Computed values

antiperovskite InY₃C, +1.2% biaxial strain in the (110) plane / PBEsol / lowest zone-centre optic mode frequency (negative when imaginary) 92.41 cm-1
Ag2AsO3F in C2/c / PBEsol / lowest zone-centre optic mode frequency (negative when imaginary) 21.04 cm-1
Co₃W₃Ge₂Si in P6̄ / MACE-MPA-0 (machine-learned potential) / lowest zone-centre optic mode frequency (negative when imaginary) 54.98 cm-1
CoCO3 in R-3c, +1.5% uniaxial strain along [0001] / CHGNet 0.3.0 (machine-learned potential) / lowest zone-centre optic mode frequency (negative when imaginary) 77.86 cm-1
ordered Hf₀.₇₅Zr₀.₂₅ in Pmm2 / PBEsol / lowest zone-centre optic mode frequency (negative when imaginary) 65.58 cm-1
CuCo₃ in C2/m / MACE-MPA-0 (machine-learned potential) / lowest zone-centre optic mode frequency (negative when imaginary) 125.3 cm-1
Nb₃Mo₂C₂N₃ in Amm2 / SevenNet-0 (machine-learned potential) / lowest zone-centre optic mode frequency (negative when imaginary) 72.65 cm-1
ordered Pt₂Ge₀.₅Si₀.₅ in C2/m / MACE-MPA-0 (machine-learned potential) (remark: doubtful) / lowest zone-centre optic mode frequency (negative when imaginary) 74.77 cm-1
Ni₃CoHf₂Si₄ in C222 / MACE-MPA-0 (machine-learned potential) / lowest zone-centre optic mode frequency (negative when imaginary) 75.15 cm-1
InAlN2 in P3m1, +1.5% uniaxial strain along [0001] / PBEsol / lowest zone-centre optic mode frequency (negative when imaginary) 142.4 cm-1
α-TiNBr in Pmmn, -0.75% biaxial strain in the (001) plane / LDA / lowest zone-centre optic mode frequency (negative when imaginary) 75.51 cm-1
TiZr5N6 in C2/m / PET-MAD-S 1.6 (machine-learned potential) / lowest zone-centre optic mode frequency (negative when imaginary) 135.3 cm-1